Formula & Symmetry & Case & Method & Remark & Result \\
\hline
rock-salt GaN co-doped with 4.17 at.% Mg and 4.17 at.% Si (cation basis) & - & no applied stress, one SQS realization with cell contents Ga₄₄Mg₂Si₂N₄₈ & DFT (r2SCAN) & not checked against measurements & cell length a 4.211 angstrom \\
MoOF₂/Mo(111) & - & - & rev-vdW-DF2 & this method missed its lab check on binding energies & adsorption free energy in the harmonic approximation at 200 °C and 10 Pa -4.54 eV; adsorption free energy in the harmonic approximation at 300 °C and 10 Pa -4.24 eV; adsorption free energy in the harmonic approximation at 400 °C and 10 Pa -3.94 eV \\
polar orthorhombic (Pca21) ZrO2 with Mg on 3.12% of the cation sites and compensating vacancies on 1.56% of the O sites & - & (111) film at 0% biaxial strain, one quasi-random Zr31MgO63 cell & r2SCAN+rVV10 & not checked against measurements & average low-frequency dielectric constant at constant strain 25.0; static dielectric constant normal to the film at fixed strain 25.4; direction-averaged optical permittivity 4.98; low-frequency dielectric constant along [100], the long axis, at constant strain 21.1; static relative permittivity ε_r along the b axis at constant strain 26.4; static dielectric constant parallel to the polarization axis c at constant strain 27.5 \\
non-crystalline InGaZnO₄ & - & O atom (bonded to 1 In and 2 Ga; 3.49 Å from the defect) at interstitial H (charge -1; as a hydroxyl; nearest metals Ga at 2.4 Å, Zn at 2.6 Å, In at 2.8 Å, Ga at 3.1 Å and Zn at 3.3 Å) & LAK on r2SCAN geometries & such values missed their lab check; a learned potential made the glass; metals trap two of the electrons, and in HSE06 such forms are almost never as stable as charge +1; includes a lasting rearrangement of the glass & ¹⁷O NMR quadrupolar coupling parameter C_Q 5.27 MHz \\
amorphous Al₂O₃ with 7.2 OH/nm² & - & tetrakis(dimethylamido)hafnium adsorbed on a full inhibitor layer of acetic acid (bound by AcOH + OH* → C2H3O2* + H2O; 5.4 per nm²), less one molecule per cell,, 1.11 nm² surface unit cell & transition-state theory on ωB97M-V//r2SCAN+rVV10 & not checked against measurements; one patch of a glass that a learned potential made; the reference layer relaxed to a lower form; the slab has a lower form; with estimated vibrations & log10 of the molecular desorption rate constant in s⁻¹ at 150 °C 10.9 \\
N on O's site in amorphous In-Zn oxide (In:Zn = 1:3) & - & at an O site originally bonded to Zn at 1.95 Å, Zn at 2.00 Å, Zn at 2.03 Å, In at 2.05 Å & DFT (r2SCAN) & a learned potential made the glass; not checked against measurements, and a related check on crystals missed; the RPA puts such levels lower in energy; one site in one model & trap depth E_c − E_t (+1/-1) 0.57 eV \\
monoclinic HfO₂ & No. 14 & interstitial gold atom (Auᵢ), charge +2, spin 1/2, about Ci symmetry, nucleus: Hf with 7 O at 2.04 to 2.22 Å, 2.99 Å from the atom with the most spin, mean of 2 alike & PBEsol on HSE06 geometries & hardly checked against measurements for such a metal; this charge is never the stable one; the isotropic part lacks core polarization & ¹⁷⁷Hf isotropic hyperfine parameter a_iso -5.06 MHz; ¹⁷⁷Hf dipolar HFC A_dip (A∥ = A_iso + 2A_dip) -0.20 MHz \\
gas-phase reaction BMe2(OPh) → BMe2 + OPh & - & - & r2SCAN-D4//PBE0-D3(BJ) & not checked against measurements & bond dissociation enthalpy, ΔH_298 460.1 kJ mol⁻¹ \\
tetragonal (P42/nmc) Hf0.5Zr0.5O2 with Si on 3.12% of the cation sites and uncompensated vacancies on 3.12% of the O sites & - & stress-free, one quasi-random Zr16Hf15SiO62 cell & r2SCAN+rVV10 & not checked against measurements & B_VRH 190 GPa; shear modulus (Voigt–Reuss–Hill average) 58 GPa \\
In-Ga-Zn oxide (amorphous, 3:1:2 metal atomic ratio) & - & In atom (bonded to 5 O; to 6 O without the defect; 3.59 Å from the defect) at an O vacancy (charge +2; the missing O was bonded to 3 In and 1 Zn; nearest metals Zn at 1.9 Å, In at 2.3 Å, In at 2.4 Å, In at 2.6 Å and In at 3.4 Å) & HSE06 on r2SCAN geometries & such values missed their lab check, which had only other elements; a learned potential made the glass; includes a lasting rearrangement of the glass & ¹¹⁵In NQCC (C_Q) -204 MHz \\
isolated Cu adatom at the A-type step (square microfacet) of Ir(111) & - & - & transition-state theory on RPBE with r2SCAN+rVV10's prefactor & the same calculation in r2SCAN+rVV10 missed its lab check on barriers & rate constant k(25 °C) per path for descent of the step by hopping 1.3e+10 s⁻¹; rate constant k(100 °C) per path for descent of the step by hopping 3.7e+10 s⁻¹ \\
monoclinic ZrO2 & P21/c & interstitial Pd & hybrid DFT (HSE06) & a lower state may be missing; a further charge may be stable; the carriers may be the host's own; a charge may not be stable; this method missed its lab check & maximum stable charge state, q_max 4 e \\
Be-doped rock-salt MgO (2 Be replacing Mg in 16 formula units) & - & one quasi-random cell, (001) film at 0% biaxial strain, space group Cm, pseudocubic axes a ≤ b, single domain at 0 K and fixed strain & r2SCAN+rVV10 with PBEsol's Born charges and ε∞ & not checked against measurements; r2SCAN+rVV10 misses the rise in permittivity seen in real (Be,Mg)O films & through-thickness large-signal dielectric constant κ for a ±1 MV/cm field swing 9.45; field-induced polarization perpendicular to the film at 1 MV/cm, for the stiffer field polarity 0.75 μC/cm2; energy stored per unit volume at a through-thickness field of 1 MV/cm of the stiffer polarity 0.37 J/cm³ \\
PtAl & P213 & randomly placed Pt vacancies, 6.2 per 100 lattice sites, or 12% of the Pt sites & r2SCAN on PBEsol geometries & - & estimated relative weight of Al states in the Fermi-level PDOS 16 %; estimated relative weight of Pt states in the Fermi-level PDOS 84 % \\
ZnO & - & vacancy-copper pair (v_{O}–Cu_{Zn}), charge -1, atom: Zn with 3 O at 2.01 to 2.02 Å and 1 Cu at 2.52 Å, 1.7 Å from the defect & PBEsol ΔSCF on r2SCAN geometries & such values missed their lab check, which had only other elements & change in zinc 2p binding energy from its perfect-crystal value -0.15 eV \\
Cl-adsorbed Ag(111) (θ = 13.9 Cl/nm², initially adsorbate-free surface) & - & surface unit cell of 0.86 nm² & r2SCAN+rVV10 & a rebuilt layer, which a real surface needn't reach & mean net atomic charge (Bader) before modification, surface Ag that gains 1 added Cl neighbors 0.02 e; mean atoms-in-molecules (AIM) Bader charge after the modification for surface Ag having 1 added Cl in its coordination shell 0.13 e; d_bb(Ag–Ag), mean over intact back bonds, before modification, surface Ag bonded to 1 added Cl 2.880 angstrom; mean Ag–Ag back-bond length after modification, intact back bonds of surface Ag bonded to 1 added Cl 2.884 angstrom \\